Formula & System & Theory & Remark & Work function of the bare surface [eV] \\
\hline
unmodified titanium (0001) & ordered monolayer of the amine C10H6F17N (R-NH2 → RNH2*, R = 1H,1H,2H,2H-perfluorodecyl), 3.37 molecules per nm², 1 per cell & r2SCAN+rVV10 on rev-vdW-DF2 geometries & not checked against measurements; r2SCAN+rVV10's magnetism here may be an artefact & 4.62 \\
unmodified iridium (111) & ordered monolayer of the alcohol C10H5F17O (R-OH → RO* + ½ H2, R = 1H,1H,2H,2H-perfluorodecyl), 3.14 molecules per nm², 2 per cell & rev-vdW-DF2 & not checked against measurements & 5.79 \\
unmodified aluminum (111) & ordered monolayer of the sulfonic acid C4H10O3S (R-SO3H → RSO3* + ½ H2, R = butyl), 4.84 molecules per nm², 1 per cell & rev-vdW-DF2 & not checked against measurements & 4.30 \\
unmodified platinum (111) & ordered monolayer of the phosphonic acid C12H27O3P (R-PO(OH)2 → RPO3* + H2, R = dodecyl), 4.28 molecules per nm², 2 per cell & optB88-vdW on rev-vdW-DF2 geometries & not checked against measurements; noisy by about 0.05 eV & 6.00 \\